Simulation summary

Q: What does PBE+D3(BJ) give for monoclinic BiSbS₃ (Cm)?
A: The average S-site bond length (first coordination sphere) is 2.770 Å.